Simulation summary

Crystal  Symmetry  Case  Method  Result
Pd5Se8  P-1  -  r2SCAN  shear modulus 10 GPa; Young's modulus 25 GPa
Ra5Nb5O17  Immm  neutral O vacancy  r2SCAN  change of the net moment by a vacancy 0.00 μB
Zr3O2  R-3c  -  r²SCAN+rVV10  shear modulus 112 GPa; Young's modulus 281 GPa
ZnNi$_{2}$Tb$_{2}$  Immm  -  r2SCAN  energy of formation -0.46 eV per atom
InNa$_{3}$S$_{3}$  C2/c  -  r²SCAN+rVV10  depth of the self-trapped hole's level 1.15 eV; hole self-trapping energy 0.342 eV
Ga$_{2}$SiS  I$\bar{4}$2d  zinc at the gallium position  the study of a defect (r²SCAN, against HSE06's band edges)  defect's formation energy in mid-gap, under the growth that favours it 0.73 eV
PtLiSb$_{2}$  P$\bar{3}$m1  -  r²SCAN+rVV10  density 8.78 g/cm³; energy above competing phases 44 meV/atom; cohesive energy 3.90 eV/atom; states at Fermi level 0.27 per eV per atom
CaInO2Cl  C2/m  -  DD-r²SCANH with spin-orbit coupling  excess of the least direct gap over the band gap by DD-r2SCANH 0.29 eV
Co6TmSi4 (0001) surface  P-6m2, #187  slab: large  RPBE  adsorption energy of Cl by RPBE -2.004 eV
Cs2Co3S4  Ibam  -  r2SCAN  shear modulus 20 GPa; Young's modulus 50 GPa
GaGd (111) surface  Cmcm  -  r2SCAN  surface energy 1.09 J/m²
Ca$_{2}$BN  Cmcm  neutral vacancy on the nitrogen sublattice  r2SCAN  change of the net moment by a vacancy 0.00 μB
NbSe2  P63/mmc  -  vdW-DF3-opt2  net moment 0.00 μB per atom
Sn$_{3}$Tl$_{3}$Gd$_{2}$ (112) surface  Pmmm  -  r2SCAN  adsorption energy of whole H2 in r2SCAN -0.20 eV
ZnHfO3  R-3c  -  r2SCAN  electronic permittivity by r2SCAN 4.38
V$_{4}$Ca$_{3}$SrO$_{12}$  Pm  -  r²SCAN+U  theoretical band gap 0.30 eV